ωB97X-D3(BJ) run on gaseous PtCl2(cod), name: dichloro(1,5-cyclooctadiene)platinum finished: Pt-Cl distance (center to ligand) = 2.289 Å, shortest Pt-C distance (center to ligand) = 2.148 Å, longest Pt-C distance (center to ligand) = 2.162 Å, Cl-Pt-Cl angle = 91 degrees, smallest Cl-Pt-cod angle = 134 degrees, largest Cl-Pt-cod angle = 135 degrees